Calculated properties

- amorphous InGaZnO4 of low density (5.24 g/cm³), O atom (bonded to 1 In and 2 Ga at 1.83 to 2.26 Å), defect-free, quenched sample 6: r2SCAN (remark: such values missed their lab check; a learned potential made the glass) NQCC C_Q for ¹⁷O 5.22 MHz, η (EFG) 0.38